Calculated properties

We ran HSE06 on orthorhombic ClI2Li3 [Imm2] (+0.75% (001) biaxial strain) and found that its calculated smallest direct gap is 5.282 eV.
We ran PBEsol on monoclinic Cu2Ga2S3Se [C2] (remark: doubtful) and found that its mean electronic relative permittivity is 9.454 and its long-wavelength refractive index (mean over directions) is 3.075.